Computed values

compound	symmetry	system	functional	result
Ta6B4C5	C2/m, monoclinic	spin polarisation off	r²SCAN	density 12.98 g/cm³; cohesive energy 7.92 eV/atom; states at Fermi level 0.271 per eV per atom
La2HgPdO6	P2_1/c, monoclinic	-	r²SCAN	density 8.13 g/cm³; energy above competing phases 30 meV/atom; cohesive energy 5.05 eV/atom
zinc antimonite	Pbcn, orthorhombic	-	r2SCAN+rVV10	density 5.81 g/cm³; energy above competing phases 51 meV/atom; cohesive energy 4.10 eV/atom
CaSn	Cmcm, orthorhombic	-	GGA-PBEsol	density 4.49 g/cm³; states at Fermi level 0.51 per eV per atom
vanadium dioxide fluoride	C2/c, monoclinic	-	r2SCAN+U+rVV10	density 3.32 g/cm³; energy above competing phases 14 meV/atom
Hf2V2WO12	Pbcn	-	r²SCAN	density 4.67 g/cm³; energy above competing phases 5 meV/atom; cohesive energy 6.70 eV/atom
PbGe7O16	C2, monoclinic	spin polarisation off	HSE06	density 4.12 g/cm³
Mo2Pd	P2_1/m, monoclinic	-	GGA-PBEsol	density 11.03 g/cm³; energy above competing phases 69 meV/atom; states at Fermi level 0.65 per eV per atom
Zr18SnAs9Te17	P3m1, trigonal	-	r²SCAN	density 6.21 g/cm³; energy above competing phases 38 meV/atom; cohesive energy 4.91 eV/atom; states at Fermi level 0.39 per eV per atom
Sr24UW7N32	P1, triclinic	spin polarisation off	r2SCANh	density 5.66 g/cm³
KLi2Ba2F7	I4/mmm	-	r2SCAN+rVV10	density 4.44 g/cm³; energy above competing phases 55 meV/atom; cohesive energy 4.89 eV/atom
Cs11La13N2Se3S20	Pm, monoclinic	-	r2SCANh	density 4.46 g/cm³; energy above competing phases 35 meV/atom